Simulation summary

| Formula | Space group | System | Theory | Remark | Formation energy [eV/atom] |
|---|---|---|---|---|---|
| CoPd₅Br₂ | - | two-dimensional structure | PET-OMat-S (machine-learned potential) | - | -0.07 |
| Ti₄VC₂N₃ | R3m, No. 160 | - | DFT-PBEsol | - | -1.43 |
| Ru₄GeSi₃ | R3, No. 146 | - | DFT-PBE | - | -0.52 |
| MgGeO2 | P4mm | - | DFT (LDA) | doubtful: it includes the strain energy of another functional's geometry | -1.71 |